First-principles data

Within r2SCAN+rVV10, amorphous In2O3-Ga2O3-Al2O3 (22 mol% Ga2O3 and 19 mol% Al2O3, balance In2O3) (remark: a learned potential made the glass) is found to have an isochoric specific heat capacity from harmonic phonons at 100 K of 0.179 J g⁻¹ K⁻¹, an isochoric specific heat capacity from harmonic phonons at 150 K of 0.264 J g⁻¹ K⁻¹, an isochoric specific heat capacity from harmonic phonons at 200 K of 0.331 J g⁻¹ K⁻¹, an isochoric specific heat capacity from harmonic phonons at 250 K of 0.381 J g⁻¹ K⁻¹, an isochoric specific heat capacity from harmonic phonons at room temperature of 0.419 J g⁻¹ K⁻¹ and an isochoric specific heat capacity from harmonic phonons at 400 K of 0.467 J g⁻¹ K⁻¹.